Within r2SCAN+rVV10, Pb2KCl6 (P4_2/mnm, no. 136) is found to have a T_lum (film thickness 10 nm) of 87 %, a bandwidth of hyperbolic dispersion of 0.45 eV and an interband ε2 averaged over 800–2500 nm of 1.0.